Simulation summary

Crystal & Symmetry & System & Method & Seebeck coefficient at 600 K and a carrier concentration of 1e+18 cm⁻³ [μV/K] & Seebeck coefficient at 600 K and a carrier concentration of 1e+19 cm⁻³ [μV/K] & Seebeck coefficient at 600 K and a carrier concentration of 1e+20 cm⁻³ [μV/K] & Seebeck coefficient at 600 K and a carrier concentration of 1e+21 cm⁻³ [μV/K] \\
\hline
Ba2Zr3O8 & C2/m & holes & r²SCAN + spin-orbit coupling & 823 & 624 & 426 & 228 \\
Cs$_{4}$Mg$_{3}$H$_{10}$ & Cmce, no. 64 & mobile electrons & r²SCAN + spin-orbit coupling & -589 & -392 & -207 & -74 \\
Ba2Nb2O7 & Cmc21 & electrons & r²SCAN + spin-orbit coupling & -670 & -472 & -280 & -120 \\
SrMoO$_{4}$ & Cmcm, no. 63 & p-type conduction & r²SCAN + spin-orbit coupling & 822 & 624 & 426 & 236 \\